First-principles data

Within HISS, an O vacancy near the interface of Al2O3 on Ge(001) (0.6 Å into the amorphous Al2O3 from interface 2, the lower (001) face of Ge against Al2O3, at a site bonded to 1 Al + 2 Ge) (remark: one site in one model; shallow levels aren't counted) is found to have a charge state stable for all Fermi levels in the Ge band gap of 0.00 e.
threefold-coordinated Ge (three Ge neighbours) with added OH, close to the interface of HfO$_2$ on Ge(001) (bottom interface Ge(001)/HfO$_2$, no. 2, 0.6 Å on the Ge side) was studied in TASK (remark: one site in one model; shallow levels aren't counted; a lower structure may be missing; the passivant also bonds to other atoms; a nearby site is lower; a lower state of another sort isn't counted; its depth differs with its charge), where its charge state stable for all Fermi levels in the Ge band gap equals 0.00 e.
interstitial hydrogen near the GeO$_2$/Ge(110) heterointerface (1.8 Å inside a-GeO$_2$ from interface 2, O coordination number 1 (q = +1) and 1 (q = -1)) was studied in r²SCAN (remark: one site in one model; shallow levels aren't counted; its depth differs with its charge), where its charge state stable for all Fermi levels in the Ge band gap equals 1 e.